Calculated properties

When the gas-phase dissociative ionization e⁻ + ZnMe2(NCMe) → ZnMe(NCMe)⁺ + CH3 + 2 e⁻ (NCMe: acetonitrile) is calculated with r2SCAN-D4//ωB97X-D3(BJ) (remark: not checked against measurements), the reaction threshold energy from thermochemistry at 0 K is 7.76 eV.
We ran B2GP-PLYP-D3(BJ)//ωB97X-D3(BJ) on the gas-phase dissociative electron attachment e⁻ + MoCpCl(CO)3 → MoCp(CO)3⁻ + Cl (remark: not checked against measurements) and found that its reaction threshold energy from thermochemistry at 0 K is 0.42 eV.
We ran B2GP-PLYP-D3(BJ)//ωB97X-D3(BJ) on the gas-phase ion-pair formation e⁻ + AlF3(NHMe2) → AlF2(NHMe2)⁺ + F⁻ + e⁻ (remark: not checked against measurements) and found that its reaction threshold energy from thermochemistry at 0 K is 9.76 eV.
We ran r2SCAN-D4//ωB97X-D3(BJ) on the gas-phase electron-impact dissociative ionization e + TiCl₃(NH₂) → TiCl₃⁺ + NH₂ + 2e (remark: not checked against measurements) and found that its reaction threshold energy from thermochemistry at 0 K is 12.16 eV.
We ran PBE0-D3(BJ)//ωB97X-D3(BJ) on the gas-phase dissociative electron attachment e⁻ + LaCl3(NHMe2) → LaCl2(NHMe2) + Cl⁻ (remark: not checked against measurements) and found that its reaction threshold energy from thermochemistry at 0 K is 2.06 eV.
When the gas-phase dissociative ionization e⁻ + SiCpCl2 → SiCl2 + Cp⁺ + 2 e⁻ is calculated with r2SCAN-D4//ωB97X-D3(BJ) (remark: not checked against measurements), the reaction threshold energy from thermochemistry at 0 K is 9.60 eV.
When the process e⁻ + SnCl(NH₂) → SnCl + NH₂⁻ (dissociative attachment, gas phase) is calculated with PBE0-D3(BJ)//ωB97X-D3(BJ) (remark: not checked against measurements), the reaction threshold energy from thermochemistry at 0 K is 2.63 eV.
When the gas-phase dissociative electron attachment e⁻ + CClBr2 → CClBr + Br⁻ is calculated with r2SCAN-D4//ωB97X-D3(BJ) (remark: not checked against measurements), the reaction threshold energy from thermochemistry at 0 K is -0.87 eV.
When the gas-phase DEA channel Te(CF₃)Cl + e⁻ → TeCl⁻ + CF₃ is calculated with r2SCAN-D4//ωB97X-D3(BJ) (remark: not checked against measurements), the reaction threshold energy from thermochemistry at 0 K is -0.31 eV.
We ran r2SCAN-D4//ωB97X-D3(BJ) on dissociative electron capture by gaseous RuH₂F₂ to give RuHF₂ + H⁻ (remark: not checked against measurements) and found that its reaction threshold energy from thermochemistry at 0 K is 1.83 eV.
When the gas-phase dissociative ionization e⁻ + AlH3(py) → AlH3 + pyridine⁺ + 2 e⁻ (py: pyridine) is calculated with PBE0-D3(BJ)//ωB97X-D3(BJ) (remark: not checked against measurements), the reaction threshold energy from thermochemistry at 0 K is 10.23 eV.
We ran CCSD(T)//ωB97X-D3(BJ) on the Si(NH₂)₂⁺ + F + 2e⁻ channel in electron ionization of gaseous SiF(NH₂)₂ (remark: not checked against measurements) and found that its reaction threshold energy from thermochemistry at 0 K is 12.81 eV.